Within r2SCAN, Gd3Ni2Pb [Cmcm] is found to have a volumetric mass density of 9.23 g/cm3, an E_hull (compound itself excluded from the hull) of 71 meV atom⁻¹, a cohesive energy of the solid of 4.45 eV atom⁻¹ and a total DOS at the Fermi energy of 0.49 per eV per atom.
AlAs4Mn3Mo [P21/m] was studied in r2SCAN+rVV10 (remark: the magnetic order is undecided), where its largest site-resolved magnetic moment equals 3.92 μ_B, its J_s equals 0.71 T, its magnitude of the spin polarization at the Fermi level equals 24 % and its FM stabilisation energy against the most favourable competing order equals -2 meV per magnetic atom.
Within r2SCAN, Au2GaSi2 [P21/m] is found to have an E_hull (compound itself excluded from the hull) of 11 meV atom⁻¹.
D019 Mn3Ga [P63/mmc] was studied in r2SCAN, where its stabilisation energy of non-collinear magnetic order with respect to the lowest-energy collinear order equals 76.8 meV per magnetic atom, its energy gain of noncollinear order at fixed geometry equals 88.5 meV per magnetic atom, its stabilisation energy of non-coplanar magnetic order with respect to the lowest-energy planar or collinear order equals 0.0 meV per magnetic atom, its energy gain of the lowest magnetic state found (collinear or noncollinear) over the trial's own order equals 76.8 meV per magnetic atom, its relative spin angle θ for the closest neighbors that are not collinear equals 120 degrees and its net moment per magnetic atom from an unconstrained noncollinear calculation equals 0.00 μ_B.
AsBa3Sb [Pnma] was studied in r2SCAN+rVV10, where its magnetic moment per atom equals 0.00 μ_B/atom.
Cu2MnTiO6 [P-3m1] was studied in r2SCAN+U (remark: the magnetic order is undecided), where its magnetic moment per atom equals 0.18 μ_B/atom.
Within r2SCAN, BiCu8 [Pmma] is found to have a magnetic moment per atom of 0.00 μ_B/atom.
Within r2SCAN+rVV10, In2Se5Zn2 [C2] is found to have a volumetric mass density of 5.39 g/cm3, an E_hull (compound itself excluded from the hull) of 11 meV atom⁻¹ and a cohesive energy of the solid of 3.21 eV atom⁻¹.
Within r2SCAN, Cu12GeS16V4 [R3m] is found to have a G-modulus of 22 GPa and an elastic modulus (E) of 57 GPa.
Within r2SCAN, NdO6RbTa2 [P-1] (remark: 4f moments left out) is found to have a magnetic moment per atom of 0.00 μ_B/atom.
Cu2F10Na4Ni [P21] was studied in r2SCAN, where its volume per atom equals 11.8 A^3/atom.
Mg2O5Ta2 [Im-3m] was studied in r2SCAN (remark: the magnetic order is undecided), where its magnetic moment per atom equals 0.07 μ_B/atom.
Within r2SCAN+rVV10, CoMnSe3 [Pmn21] is found to have a volumetric mass density of 6.45 g/cm3, an E_hull (compound itself excluded from the hull) of 38 meV atom⁻¹, a cohesive energy of the solid of 3.86 eV atom⁻¹ and a total DOS at the Fermi energy of 0.19 per eV per atom.
Within r2SCAN, N3VW [P21212] is found to have a volumetric mass density of 8.80 g/cm3, a cohesive energy of the solid of 5.99 eV atom⁻¹ and a total DOS at the Fermi energy of 0.408 per eV per atom.
Within r2SCAN, B2MnTa [Pnma] is found to have a computed band gap of 0.00 eV.
Within r2SCAN, the (10-14) surface of ZrNbN2 [R-3m] is found to have a work function φ of 2.44 eV.